| formula | space group | system | theory | remark | surface energy [J/m2] |
|---|---|---|---|---|---|
| Co2Ni | I4/mmm | (100) surface, 3.7 Å film | MEAM (force field) | - | 2.05 |
| Pd2Cu7 | P-31m, #162 | (10-10) face, 7.8 Å thin film | HSE06 hybrid DFT | doubtful: it includes the strain energy of another functional's geometry | 1.47 |
| Mn2VS4 | C2/m, #12 | (0 0 1) face, 15.6 Å thin film | r2SCAN meta-GGA | doubtful | 1.19 |
| rubidium tin trichloride | P21/m, #11 | (1 0 0) face, 5.5 Å thin film | HSE06 hybrid DFT | - | 0.09 |
| CoNi5Cu4 | P4/mmm, #123 | (1 1 0) face, 3.5 Å thin film | HSE06 hybrid DFT | doubtful: it includes the strain energy of another functional's geometry | 1.27 |
| MgHfAs2 | R-3m, #166 | (11-20) face, 7.6 Å thin film | HSE06 hybrid DFT | doubtful: it includes the strain energy of another functional's geometry | 1.03 |
| NiFe2Se4 | C2/m, #12 | (0 0 1) face, 5.2 Å thin film | PET-OMat-S (machine-learned potential) | - | 0.40 |
| silver ferrite | C2/c, #15 | (0 0 1) face, 5.0 Å thin film | HSE06 hybrid DFT | doubtful: it includes the strain energy of another functional's geometry | 0.02 |
| ScNbC2 | P63/mmc | (11-20) surface, 6.4 Å film | r2SCAN+rVV10 | doubtful: it includes the strain energy of another functional's geometry | 3.00 |
| Ag4Cu5 | P-1, #2 | (0 0 1) face, 5.8 Å thin film | r2SCAN meta-GGA | - | 1.16 |
| CoPdNi2 | I-4m2 | (100) surface, 7.1 Å film | DFT (PBEsol) | - | 2.42 |
| Ba4SrAu | P21/m, #11 | (0 1 0) face, 12.5 Å thin film | r2SCAN+D4+SOC | doubtful: it includes the strain energy of another functional's geometry | 0.38 |
| D019 Ni3Sn | - | (10-10) face, 4.5 Å thin film | HSE06 hybrid DFT | doubtful: it includes the strain energy of another functional's geometry | 1.52 |
| Ru2CoNi | R-3m, #166 | (11-20) face, 3.9 Å thin film | DFT (PBEsol) | - | 3.00 |
| Au4Si | I-42m | (110) surface, 4.0 Å film | HSEsol | doubtful: it includes the strain energy of another functional's geometry | 1.01 |
| CoAgAl2 | I-4m2, #119 | (1 0 0) face, 7.3 Å thin film | PET-OMat-S (machine-learned potential) | - | 1.36 |